Simulation summary

| formula | system | theory | remark | Ru 3d5/2 core-level binding energy (CLBE, Fermi-level reference, aligned to one measured peak) [eV] | Ru 3d5/2 binding energy shift relative to the substrate peak [eV] |
|---|---|---|---|---|---|
| bare Ru(0001) | surface Ru atom (bonded to 9 Ru, and to Cl of the adsorbate; level with the adsorbate-free surface's top heavy atom; one of 4 alike) beside reacted SiMe2Cl2 (split into C2H6ClSi (on Ru) and Cl (on Ru)), coverage 0.99 per nm² | PBEsol ΔSCF on r2SCAN+rVV10 geometries | its lab check passed, but had no case like this; other products may be lower | 279.76 | -0.24 |